amorphous HfO2 with 6.7 F per nm², N atom (bonded to 2 H and C, and to Hf of the surface) of intact adsorbed aniline, coverage 0.84 per nm² by r2SCAN ΔSCF on r2SCAN+rVV10 geometries (remark: not checked against measurements; one small patch, and a learned potential made the glass; the surface is metastable, as it has a lower form) → N 1s core-level shift with respect to N bound to 2 H and C in gaseous aniline 1.30 eV, initial-state part of the N 1s shift (relative to N bonded to 2 H and C in gaseous aniline) 2.46 eV, final-state (screening) part of the N 1s shift (relative to N bonded to 2 H and C in gaseous aniline) -1.16 eV
β-Si3N4(0001) with 6.0 NH2 and 6.0 NH per nm², N atom (in C12H30HfN3; bonded to 2 C and Hf; accepting an H bond from N; one of 3 alike) of the adsorbed product of the step N-H* + Hf(NEt2)4 → N-Hf(NEt2)3* + HNEt2, coverage 0.67 per nm² by PBEsol ΔSCF on r2SCAN+rVV10 geometries (remark: not checked against measurements; the product may have lower forms) → core-level N 1s binding-energy shift (relative to N bonded to 2 C and Hf in gaseous Hf(NEt2)4) -1.24 eV
silanol-terminated SiO2 (α-cristobalite, (101) face) with 4.9 single ≡Si–OH sites per nm², N atom (in C6H19AlHfN3O2; bonded to 2 C and Hf; one of 3 alike) of the adsorbed product of the step Al-O-H* + Hf(NMe2)4 → Al-O-Hf(NMe2)3* + HNMe2 (earlier: AlMe3 monomer binds at O-H and loses Me as CH4, then H2O replaces the grafted group's Me with OH, releasing CH4 (twice)), surface coverage 0.61 nm⁻² by PBEsol ΔSCF on r2SCAN+rVV10 geometries (remark: not checked against measurements; the product may have lower forms) → N 1s core-electron binding energy shift (ΔCEBE) relative to N coordinated by 2 C and one Hf in the free TDMAH molecule 0.35 eV
clean Ru(0001) surface, N atom (bonded to 2 C and Hf) of intact adsorbed Hf(NMe2)4, surface coverage 0.99 nm⁻² by r2SCAN ΔSCF on r2SCAN+rVV10 geometries (remark: not checked against measurements; the hole is probably overscreened in this small cell; a charge-transfer final state, so the main line may lie higher) → N 1s core-level shift relative to N bonded to 2 C and Hf in gas-phase Hf(NMe2)4 (adsorbate-free surface's work function added) 0.12 eV, final-state (screening) part of the N 1s shift (relative to N bonded to 2 C and Hf in gaseous Hf(NMe2)4, after adding the adsorbate-free surface's work function) -1.62 eV
w-aluminium nitride, defect pair of a Mg-for-Al substitution and a H interstitial defect (Mg_Al–H_i), charge 0, atom: N with 3 Al at 1.84 to 1.85 Å and 1 Mg at 2.01 Å, 2.0 Å from the defect by HSE06 ΔSCF on r2SCAN geometries (remark: such values missed their lab check) → N 1s core-level shift (CLS) referenced to the ideal bulk crystal -0.67 eV
wurtzite GaN (P63mc), Si on Ga's site next to a vacancy of Ga, charge -2, atom: N with 3 Ga at 1.84 to 1.85 Å, 2.1 Å from the defect by PBEsol ΔSCF on r2SCAN geometries (remark: such values missed their lab check) → N 1s core-level shift (CLS) referenced to the ideal bulk crystal -2.12 eV
diamond cubic elemental silicon (Fd-3m, cubic), defect pair of a N substitutional and a C interstitial defect (N_Si–C_i), charge -1, atom: N with 3 Si at 1.76 to 1.78 Å, part of the defect by r2SCAN ΔSCF (remark: such values missed their lab check; one k-point can split like atoms by about 0.3 eV) → N 1s core-level shift with respect to N_Si in the -1 charge state -0.26 eV, initial-state contribution to the N 1s core-level shift relative to substitutional N on the Si site in charge state -1 -0.50 eV, final-state contribution to the N 1s core-level shift relative to N on the Si site in charge state -1 0.24 eV
bare Mo(110), N atom (bonded to 2 C and Sn; one of 2 alike) of intact adsorbed Sn(NMe2)4, coverage 0.89 per nm² by r2SCAN ΔSCF on r2SCAN+rVV10 geometries (remark: not checked against measurements; at best metastable, as a reacted form is lower) → Fermi-referenced nitrogen 1s binding energy plus the adsorbate-free surface's work function, minus the 1s binding energy of nitrogen bonded to 2 C and Sn in gaseous Sn(NMe2)4 -1.10 eV, initial-state component of the N 1s chemical shift with respect to nitrogen bonded to 2 C and one Sn in gaseous tetrakis(dimethylamino)tin, after adding the work function of the surface before adsorption 0.69 eV, final-state (screening) part of the N 1s shift (relative to N bonded to 2 C and Sn in gaseous Sn(NMe2)4, after adding the adsorbate-free surface's work function) -1.79 eV
amorphous Al2O3 with 7.2 OH per nm², N atom (bonded to H and 2 C, and to Al of the surface) of intact adsorbed HNMe2, coverage 0.90 per nm² by PBEsol ΔSCF on r2SCAN+rVV10 geometries (remark: not checked against measurements; one small patch, and a learned potential made the glass; the surface is metastable, as it has a lower form) → core-level N 1s binding-energy shift (relative to N bonded to H and 2 C in gaseous HNMe2) 0.96 eV
clean Rh(111) surface, N atom (in C2CoNO3; bonded to O and Co) of reacted Co(CO)3(NO) (split into C2CoNO3 (on Rh) and CO (on Rh)), surface coverage 1.01 nm⁻² by r2SCAN ΔSCF on r2SCAN+rVV10 geometries (remark: not checked against measurements; other products may be lower) → XPS chemical shift of N 1s vs. N bonded to O and Co in the free Co(CO)3(NO) molecule, corrected by adding the adsorbate-free surface's work function -3.24 eV, initial-state part of the N 1s shift (relative to N bonded to O and Co in gaseous Co(CO)3(NO), after adding the adsorbate-free surface's work function) -0.09 eV, final-state (screening) part of the N 1s shift (relative to N bonded to O and Co in gaseous Co(CO)3(NO), after adding the adsorbate-free surface's work function) -3.15 eV